First-principles data

ωB97X-D3(BJ) gives gaseous RuCl(OH)⁻ (quartet, anion of: chloro(hydroxo)ruthenium) a Ru-Cl distance of 2.316 Å, a Ru-O distance of 1.980 Å and a Cl-Ru-O angle of 180 degrees.

ωB97X-D3(BJ) gives gaseous RuClBr2⁺ (triplet, cation of: dibromochlororuthenium) (remark: a ground state's spin is unsure) a Ru-Cl distance of 2.093 Å, a Ru-Br distance (center to ligand) of 2.221 Å, a Br-Ru-Br angle of 117 degrees and a Br-Ru-Cl angle of 121 degrees.

ωB97X-D3(BJ) gives the activated complex in the gas-phase abstraction reaction of RuCl2(CO)3 with atomic hydrogen that yields RuCl(CO)3 and HCl (on the doublet potential energy surface) a Ru-Cl distance (breaking bond) of 2.48 Å, a Ru-Cl Mayer bond order (breaking bond) of 0.74, a H-Cl distance (forming bond) of 1.80 Å and a H-Cl Mayer bond order (forming bond) of 0.27.